Computed values

Formula  Space group  Functional  Wavelength of the dip in reflectivity [nm]  dip reflectance [%]
Ca3Hf2ZrAs6  C2/m  r²SCAN  440  28
Ti5Ir4Zn  P4/mmm  r²SCAN  480  46
Zr3Rh4Zn  R-3m  r²SCAN  560  40
delta′-LiAl3  Pm-3m  r²SCAN  690  72
Ti3NbMn2  P4/mmm  r²SCAN  520  52
CeAg3Br2Cl6  C2/m  r²SCAN+rVV10  470  9
Sc2PdS  Cmcm  r²SCAN  520  31
La2PI2  P-3m1  r²SCAN+rVV10  580  14
BaAg2Sb2  P4/nmm  r²SCAN+rVV10  700  28
Mg5Cu4Ag  P4/mmm  r²SCAN  690  69
SrMg2ZnIn  I4mm  r²SCAN  440  49
Ti2NbRh3  P4/mmm  r²SCAN  490  50
CaAgAu  C2/m  r²SCAN  740  52
Hf2Rh5Au  Pbam  r²SCAN  610  44
CaNiPdP2  I-4m2  r²SCAN  490  38
Hf2SnB  R-3m  r²SCAN  530  51
Sc4Ir2Si  R-3m  r²SCAN  440  39
Sr3In8Ga3  Immm  r²SCAN  650  62
VSn4  Im-3m  r²SCAN  540  53
MgAlB4  Immm  r²SCAN  610  47
CuAmSe2  P3m1  r²SCAN  540  19
Ba2PtGe3  Fmmm  r²SCAN  570  35
LaTiPO  P4/nmm  r²SCAN  620  19
FeIr4Ga3  P4/mmm  r²SCAN  390  47
TiIr2Ga2  Pmmn  r²SCAN  400  49
YAu2Zn2Ga2  R-3m  r²SCAN  500  47
Mn2NiCuN  P4/mmm  r²SCAN  730  41
Zr2MoAl  P4/mmm  r²SCAN  530  52
ZrPtZn11  C2/m  r²SCAN  480  50
Mg2SnBi  P4/mmm  r²SCAN+rVV10  540  53
Y2Se5  Cmcm  r²SCAN+rVV10  440  17
PdAuZnIn  F-43m  r²SCAN  590  41